titanium nickel platinum germanide (Ti₄NiPt₃Ge₄) [P4̄3m, No. 215]
functional: SevenNet-0 (machine-learned potential)
arithmetic mean of the Voigt and Reuss shear moduli: 24.53 GPa
Young's modulus E in the Hill approximation: 69.35 GPa
Γ-point frequency of the computational cell's topmost phonon branch: 245.5 cm-1
formation energy referenced to the F4̄3m phases of TiPtGe and TiNiGe: 6.866 meV/atom
ν_H: 0.414
longitudinal wave speed c_L in a polycrystal: 4.301 km s⁻¹

A15 V3Sb [Pm-3n], Bi substituting for Sb, 1 in 8
functional: PBEsol+DMFT
largest paramagnetic-state d-shell local moment at long times: 0.163 μ_B
maximum instantaneous local moment of a d shell: 1.917 μ_B

magnesium cadmium mercury sulfide (MgCdHg₂S₄) [I4̄2m, No. 121]
functional: DFT-PBEsol
hole conductivity effective mass (directional harmonic mean): 0.244 mₑ
arithmetic mean of the Voigt and Reuss shear moduli: 16.49 GPa
Young's modulus E in the Hill approximation: 45.30 GPa
elastic stiffness constant C11: 72.80 GPa
elastic stiffness constant C12: 54.66 GPa
elastic stiffness constant C13: 53.43 GPa

uranium bismuth nitride (U₂BiN₂) [I4/mmm, No. 139], (101) surface, d_slab = 3.7 Å
functional: DFT-PBEsol
D(E) averaged from about 0.2 eV below to about 0.2 eV above E_F: 2.369 states/eV per atom
spin polarization near the Fermi level: 95.38 %
maximum atom-resolved spin moment: 1.203 μ_B

ScPS₄, neutral vacant S site (site 2 of 4) in a sheet, 36-atom supercell
functional: r²SCAN+D3(BJ)-ATM
remark: doubtful
E_vac − E_VBM: 6.2 eV

yttrium gallium fluoride (YGaF₆) [Fm3̄m, No. 225], neutral vacant Y site, 32-atom supercell
functional: r²SCAN+rVV10
total magnetic moment per cell: 3 μ_B
maximum atom-resolved spin moment: 0.417 μ_B

Ir2AuZn3 [P4/mmm], In substituting for Zn (next to 4 Au, 4 Ir and 6 Zn), 1 in 12
functional: r²SCAN+SOC
D(E) averaged from about 0.4 eV below to about 0.4 eV above E_F: 0.299 states/eV per atom

ordered PbS₀.₄Se₀.₆ [Immm, No. 71], (001) surface, d_slab = 10.6 Å
functional: DFT-r2SCAN
γ_surf: 0.5 J/m²

strontium titanium fluoride (SrTiF₆) [Fm3̄m, No. 225], In incorporated on the Ti sublattice, 1 out of 4
functional: LDA+U
total magnetic moment per cell: 0.993 μ_B
maximum atom-resolved spin moment: 0.106 μ_B

Rb₃CsGe₂Cl₆Br₂ [Amm2, No. 38]
functional: DFT-HSE06
formation energy from the elements: -1.5 eV per atom

cesium rubidium titanium fluoride (Cs₂RbTiF₆) [I4/m, No. 87], O incorporated on the F sublattice (6-fold site), 1 out of 18
functional: DFT-r2SCAN
unit-cell parameter a: 6.533 Å
unit cell dimension c: 9.321 Å
average distance from the dopant site to its nearest neighbor: 1.707 Å
relative change in volume per atom: -0.563 %

Ni3Ti-type Pt₃Ti, Au incorporated on the Pt sublattice (site 1 of 2), 1 out of 24
functional: DFT-PBEsol
D(E) averaged from about 0.4 eV below to about 0.4 eV above E_F: 0.582 states/eV per atom

Zn3Se2Te [Cc], (010) surface, 18.4 Å film
functional: DFT-HSE06
computed VBM–CBM gap: 2.4 eV

FePt₈ intermetallic, slab cut parallel to the (100) plane, approximately 8 Å thick, {110} in cubic notation, with copper replacing the outermost platinum
functional: DFT-r2SCAN
computed VBM–CBM gap: 0.0 eV

NbSe2 [P63/mmc], As substituting for Nb (site 1 of 2), 1 in 12
functional: rVV10
D(E) averaged from about 0.4 eV below to about 0.4 eV above E_F: 0.641 states/eV per atom

Nb₂TiCN₂ [I4/mmm, No. 139], (110) surface, d_slab = 6.5 Å
functional: DFT-PBEsol
workfunction: 3.2 eV

hafnium molybdenum nitride (HfMoN₂) [P6̄m2, No. 187], neutral N-on-Hf antisite defect, 32-atom simulation cell, with respect to the elemental phases
functional: DFT-r2SCAN
ΔE_f: 10.2 eV

AlInS₂Se [Cmc2₁, No. 36]
functional: MS1
hole conductivity effective mass (directional harmonic mean): 0.938 mₑ

CuC4N2H4Cl2, neutral Cl vacancy in a sheet, 26-atom cell
functional: DFT-r2SCAN
remark: doubtful
electron affinity χ: 3.7 eV

Hg₂Cd₄SeTe₅ [P3m1, No. 156], neutral Cd-on-Hg antisite defect (next to 1 Se and 3 Te), 36-atom simulation cell, with respect to the elemental phases
functional: optB88-vdW
remark: doubtful: it includes the strain energy of another functional's geometry
ΔE_f: -0.8 eV

platinum selenide (PtSe) [P4₂/m, No. 84], neutral vacant Pt site (site 2 of 3), 32-atom host supercell, Pt-rich regime
functional: DFT-HSE06
remark: doubtful: it includes the strain energy of another functional's geometry
ΔE_f: 2.7 eV

cesium potassium palladium hydride (CsKPdH₂) [I4mm, No. 107]
functional: TPSS
computed VBM–CBM gap: 1.2 eV

hafnium zirconium vanadium selenide (HfZrVSe₆) [R3, No. 146]
functional: DFT (LDA)
formation energy from the elements: -1.1 eV per atom

TiAu₂Ga intermetallic [P4/mmm, No. 123], neutral vacant Ga site, 32-atom supercell
functional: DFT-PBEsol
D(E) averaged from about 0.4 eV below to about 0.4 eV above E_F: 0.707 states/eV per atom
spin polarization near the Fermi level: 3.23 %
total magnetic moment per cell: 6.537 μ_B
maximum atom-resolved spin moment: 0.677 μ_B